DFT results

Formula; Symmetry; System; Method; Remark; Result
CuGaSSe; Cc; I substituting for S, +0.75% (001) epitaxial strain ({001} in tetragonal indexing), dopant fraction 1/8; PET-OMat-S (machine-learned potential); -; substitution energy 1.42 eV
WTaS3Se; P3m1; neutral W vacancy, 24-atom simulation cell, with respect to the elemental phases; r²SCAN+D3(BJ); -; formation energy 5.39 eV
rock-salt NaBr; -; neutral O interstitial, supercell of 32 atoms; DFT (PBE); -; largest shift of a host atom 0.682 Å
ScGa2Al3N6; C2/m; neutral Sc antisite on the Ga site, 36-atom simulation cell, with respect to the elemental phases; DFT (PBEsol); doubtful: it includes the strain energy of another functional's geometry; formation energy -3.63 eV